Simulation summary

Crystal	Symmetry	Case	Theory	Result
PtLi8	I4/mmm	-	r²SCAN	formation energy per atom -0.19 eV atom⁻¹
AgCuCdSiTe4	I-4	-0.8% biaxial strain in the (001) plane	HSE	unit cell dimension a 6.209 Å; lattice parameter c 12.33 Å; ρ 5.746 g/cm^3; average nearest-neighbor distance 2.611 Å; minimum distance from Ag to its nearest neighbors 2.769 Å; longest Ag bond length in the first coordination shell 2.769 Å
Ni7Sb	P-6m2	-	GGA-PBEsol	formation energy per atom -0.05 eV atom⁻¹
Cu4FeAl5	P4/mmm	-	r²SCAN	density of states N(E) averaged over approximately E_F ± 0.2 eV 0.202 states/eV per atom
C14H12Ag2F6N4S4	P-1	-	DFT-LDA	m_e* 2.23 mₑ
Ti4InN2S	P-6m2	ε_biax = -1.2% in the (11-20) plane	PBEsol+DMFT	largest long-lived d-shell local moment in the paramagnetic state 0.090 Bohr magnetons; largest instantaneous d-shell moment m_inst 1.553 Bohr magnetons; effective mass enhancement 1.193
Pd4In2SnSb	Pm	-	r²SCAN	ρ 9.590 g/cm^3; average nearest-neighbor distance 2.673 Å; unit cell dimension a 6.207 Å; b-axis lattice constant 3.876 Å; lattice parameter c 6.447 Å; conventional unit cell angle β 90.08 degrees
CuAu-ordered In0.5Ga0.5Sb	P-4m2	-	r²SCAN	V/N 32.0 Å³ per atom